## gaseous MgCp(OtBu)⁻, doublet, anion of: (tert-butoxo)(cyclopentadienyl)magnesium
ωB97X-D3(BJ) results
remark: the ion is at best metastable
length of the shortest bond between central Mg and ligand C: 2.467 Å
longest Mg(center)–C(ligand) distance: 2.521 Å
d(Mg–O): 1.865 Å
∠Cp–Mg–O: 129 °